| Compound | Space group | System | Theory | Remark | Result |
|---|---|---|---|---|---|
| Cu₃Sn | P6₃/mmc, #194 | r2SCAN structure | LAK | - | product ρλ of resistivity and mean free path (constant mean free path, along a) 9.83 ×10⁻¹⁶ Ω m²; product ρλ of resistivity and mean free path (constant mean free path, along c) 9.86 ×10⁻¹⁶ Ω m²; product ρλ of resistivity and mean free path (constant mean free path, from the conductivity's mean over directions) 9.84 ×10⁻¹⁶ Ω m² |
| low-density amorphous InGaZnO₄ (5.24 g/cm³) | - | In atom (bonded to 4 O at 2.00 to 2.14 Å), defect-free, quenched sample 7 | r²SCAN with semicore states | such values missed their lab check, which had only other elements; a learned potential made the glass | quadrupole coupling C_Q of ¹¹⁵In 323 MHz |
| clean Si(001)-2×1 | - | reaction Ge2H6(g) → Ge2H5* + H* (dissociative adsorption) at the two atoms of one dimer (bare Si and bare Si), 2.36 nm² cell | r²SCAN+rVV10 | - | length of the new Ge-Si bond in the product 2.38 Å; length of the new H-Si bond in the product 1.49 Å |
| loss of one H atom from adsorbed CH₄ to the Ir(111) surface, leaving CH₃* and H*, at a CH₃C precoverage of 5.8 per nm² | - | 1.03 nm² cell | harmonic transition-state theory on RPBE//rev-vdW-DF2 | the reactant is unbound in this method, so this means little | log10 of the forward rate constant in s⁻¹ (200 °C) -2.1; log10 of the forward rate constant in s⁻¹ (300 °C) 0.1; log10 of the forward rate constant in s⁻¹ (400 °C) 1.7 |
| amorphous SiO2 with 4.1 OH per nm² | - | reaction Ru(tmm)(CO)3 → Ru(tmm)(CO)2* + CO (Ru(tmm)(CO)3 = tricarbonyl(trimethylenemethane)ruthenium) at a full inhibitor layer of pivalic acid (bound by tBuCOOH + OH* → C5H9O2* + H2O; 2.8 per nm²), less one molecule per cell,, 1.45 nm² cell, gas at 10 Pa | transition-state theory on optB88-vdW//r²SCAN+rVV10 | not checked against measurements; one patch of a glass that a learned potential made; the slab has a lower form; with estimated vibrations | log10 of the net rate per site in s⁻¹, ignoring competing reactions (150 °C) -12.9; log10 of the net rate per site in s⁻¹, ignoring competing reactions (250 °C) -10.8; log10 of the net rate per site in s⁻¹, ignoring competing reactions (350 °C) -9.3 |
| H interstitial near the SiO₂/4H-SiC(1-100) interface | - | 2.3 Å into the amorphous SiO2 from interface 1, bonded to 1 O at charge +1, bonded to 1 O at charge -1 | HISS | one site in one model; shallow levels aren't counted; probably a metastable form; the H stays a proton, with its electrons on the stack's own atoms; its depth differs with its charge | stable charge with the Fermi level at the VBM of 4H-SiC 1 e; stable charge with the Fermi level at the CBM of 4H-SiC -1 e |
| titanium(III) nitride | Fm-3m, #225 | Agᵢ | DFT-r2SCAN | not checked against measurements | solution energy (against bulk Ag) 12.66 eV |
| BN | F-43m | interstitial Na, charge +1, no free-carrier scattering, 1e20 defects/cm³ | HSE06 (partly with r²SCAN force constants) + T-matrix and Boltzmann transport | the same calculation in r2SCAN missed its lab check on dopants that give free carriers; the defect's scattering is probably a little low | lattice thermal conductivity at 200 K 655 W/(m K); lattice thermal conductivity at 400 K 271 W/(m K); lattice thermal conductivity at 600 K 222 W/(m K) |